Calculated properties

formula	symmetry	method	result
EuCuSb	P6_3/mmc, #194	r2SCAN	N_5d(EF) of Eu in states/(eV·Eu atom) 0.33; N_4f(EF) of Eu in states/(eV·Eu atom) 0.28; N_3d(EF) of Cu in states/(eV·Cu atom) 0.027; N_5s(EF) of Sb in states/(eV·Sb atom) 0.003; N_5p(EF) of Sb in states/(eV·Sb atom) 0.080
YAgGa	P-62m, #189	r2SCAN	N_4d(EF) of Y in states/(eV·Y atom) 0.77; N_4d(EF) of Ag in states/(eV·Ag atom) 0.10; N_4s(EF) of Ga in states/(eV·Ga atom) 0.019; N_4p(EF) of Ga in states/(eV·Ga atom) 0.71
Hf4Nb2Al3C3	C2/c, #15	r2SCAN	N_5d(EF) of Hf in states/(eV·Hf atom) 0.45; N_4d(EF) of Nb in states/(eV·Nb atom) 0.65; N_3p(EF) of Al in states/(eV·Al atom) 0.13; N_2p(EF) of C in states/(eV·C atom) 0.044
Ca4Al3Ge	Pmm2	r2SCAN	N_3d(EF) of Ca in states/(eV·Ca atom) 0.42; N_3p(EF) of Al in states/(eV·Al atom) 0.74; N_4s(EF) of Ge in states/(eV·Ge atom) 0.013; N_4p(EF) of Ge in states/(eV·Ge atom) 0.28
Gd3YAu4	Pmm2, #25	r2SCAN	N_5d(EF) of Gd in states/(eV·Gd atom) 0.89; N_4f(EF) of Gd in states/(eV·Gd atom) 0.060; N_4d(EF) of Y in states/(eV·Y atom) 0.90; N_5d(EF) of Au in states/(eV·Au atom) 0.042
VOSe	P3m1, #156	r²SCAN+rVV10	N_3d(EF) of V in states/(eV·V atom) 1.38; N_2p(EF) of O in states/(eV·O atom) 0.051; N_4p(EF) of Se in states/(eV·Se atom) 0.39
Ru2HfGa	P4/mmm, #123	r2SCAN	N_4d(EF) of Ru in states/(eV·Ru atom) 0.64; N_5d(EF) of Hf in states/(eV·Hf atom) 0.35; N_4s(EF) of Ga in states/(eV·Ga atom) 0.015; N_4p(EF) of Ga in states/(eV·Ga atom) 0.17
Ba3Rh7P2	R-3m, #166	r2SCAN	N_5d(EF) of Ba in states/(eV·Ba atom) 0.33; N_4d(EF) of Rh in states/(eV·Rh atom) 0.66; N_3p(EF) of P in states/(eV·P atom) 0.34
LaSc5Ag4	P4/mmm, #123	r2SCAN	N_5d(EF) of La in states/(eV·La atom) 1.37; N_4f(EF) of La in states/(eV·La atom) 0.18; N_3d(EF) of Sc in states/(eV·Sc atom) 1.00; N_4d(EF) of Ag in states/(eV·Ag atom) 0.062
MgMnSbO6	P-31c, #163	r²SCAN+U	N_3d(EF) of Mn in states/(eV·Mn atom) 0.21; N_5s(EF) of Sb in states/(eV·Sb atom) 0.001; N_5p(EF) of Sb in states/(eV·Sb atom) 0.011; N_2p(EF) of O in states/(eV·O atom) 0.67
TiPt	Pnma	r2SCAN	N_3d(EF) of Ti in states/(eV·Ti atom) 0.75; N_5d(EF) of Pt in states/(eV·Pt atom) 0.13
PrPt4B	P6/mmm, #191	r2SCAN	N_5d(EF) of Pr in states/(eV·Pr atom) 0.39; N_5d(EF) of Pt in states/(eV·Pt atom) 0.19; N_2p(EF) of B in states/(eV·B atom) 0.17
SrZnIn2	Cmcm, #63	r2SCAN	N_4d(EF) of Sr in states/(eV·Sr atom) 0.41; N_3d(EF) of Zn in states/(eV·Zn atom) 0.009; N_5s(EF) of In in states/(eV·In atom) 0.037; N_5p(EF) of In in states/(eV·In atom) 0.43
Sr2Pd4As3P	P-4m2	r2SCAN	N_4d(EF) of Sr in states/(eV·Sr atom) 0.34; N_4d(EF) of Pd in states/(eV·Pd atom) 0.39; N_4s(EF) of As in states/(eV·As atom) 0.038; N_4p(EF) of As in states/(eV·As atom) 0.59; N_3p(EF) of P in states/(eV·P atom) 0.35
Sr3Mg7Sn4	C2/m, #12	r2SCAN	N_4d(EF) of Sr in states/(eV·Sr atom) 0.38; N_5s(EF) of Sn in states/(eV·Sn atom) 0.026; N_5p(EF) of Sn in states/(eV·Sn atom) 0.40
LaY2HfN4	P2/m	r2SCAN	N_5d(EF) of La in states/(eV·La atom) 0.21; N_4f(EF) of La in states/(eV·La atom) 0.043; N_4d(EF) of Y in states/(eV·Y atom) 0.25; N_5d(EF) of Hf in states/(eV·Hf atom) 0.25; N_2p(EF) of N in states/(eV·N atom) 0.056